Simulation summary

TASK gives substitutional nitrogen (N_O) near the interface in an amorphous HfO2-on-InGaZn4O7 stack, both layers amorphous (within a-HfO2, 0.7 Å beyond interface 2, first shell of 3 Hf) (remark: one site in one model; a metastable level in HSE06; the defect moves or rebonds away from this site; includes a wider rearrangement of the stack; not converged with the cell's size; its depth differs with its charge; the same calculation in HSE06 missed its lab check) a (+4/+3) charge transition level above the VBM of amorphous InGaZn4O7 of 1.62 eV. HSE06 gives substitutional nitrogen (N_O) near the interface in an amorphous Al2O3-on-InGaZn4O7 stack, both layers amorphous (within a-InGaZn4O7, 2.2 Å beyond interface 1, first shell of 4 Zn) (remark: one site in one model; a metastable level; the glass itself may hold the carrier; this method missed its lab check) a (+1/0) charge transition level above the VBM of amorphous InGaZn4O7 of 0.69 eV, an E_C − E_t (+1/0, a-InGaZn4O7) of 1.79 eV, a (+1/0) charge transition level above the VBM of amorphous Al2O3 of 0.48 eV and an E_C − E_t (+1/0, a-Al2O3) of 4.96 eV.